According to r²SCAN, the (130) GaLu15O16Se8 surface in Cm, No. 8 has a surface energy of 0.85 J/m2. At the r2SCAN+rVV10 level, the (111) surface of Zr8ON2 in C2/m shows a surface energy of 2.17 J/m2. According to r2SCAN+rVV10, the (001) USbTe surface in P4/nmm, No. 129 has a surface energy of 0.54 J/m2. At the r²SCAN level, the (100) Co7Mn surface in Im-3m, No. 229 shows a surface energy of 2.61 J/m2. According to r²SCAN, the (001) Al2Mo surface in Fddd, No. 70 has a surface energy of 2.00 J/m2. According to r²SCAN, the (011) surface of Ta3Fe3AlSi5 in Immm has a surface energy of 2.16 J/m2. At the r2SCAN+rVV10 level, the (11-20) surface of Cd2SeS in P3m1 shows a surface energy of 0.47 J/m2. According to r²SCAN, the (100) W2Rb3N5 surface in I4_1, No. 80 (remark: may be polar) has a surface energy of 0.85 J/m2. According to r²SCAN, the (001) surface of La2Cu2Ga in Immm has a surface energy of 0.91 J/m2. At the r²SCAN level, the (10-2) GaIr3La6 surface in P2_1/m, No. 11 shows a surface energy of 0.75 J/m2. At the r²SCAN level, the (10-1) V8MnCa7O16 surface in C2, No. 5 shows a surface energy of 1.75 J/m2. According to r²SCAN, the (331) surface of Heusler Co2TiAl in Fm-3m has a surface energy of 2.79 J/m2. According to r2SCAN+rVV10, the (20-1) Sb4Te3Se3 surface in Cm, No. 8 has a surface energy of 0.35 J/m2. According to r²SCAN, the (301) AlBa3O5 surface in I4/mcm, No. 140 has a surface energy of 0.73 J/m2. At the r²SCAN level, the (10-10) InHf2N surface in P6_3/mmc, No. 194 shows a surface energy of 1.52 J/m2. At the r²SCAN level, the (110) surface of Gd3Ni6In2 in Im-3m shows a surface energy of 1.12 J/m2.